Calculated properties

Q: What does r2SCAN meta-GGA give for an O atom (bonded to 1 In and 2 Ga at 1.84 to 2.12 Å) in non-crystalline In-Ga oxide of metal composition In:Ga = 3:1 (pristine, quenched model 8) (remark: such values missed their lab check; a learned potential made the glass)?
A: The ¹⁷O QCC (C_Q) is -5.60 MHz and the quadrupolar asymmetry parameter η_Q is 0.77.